Calculated properties

tetragonal Bi2TiO4Cl2 (I4/mmm)
functional: HSE06+D3
formation energy per atom: -1.66 eV/atom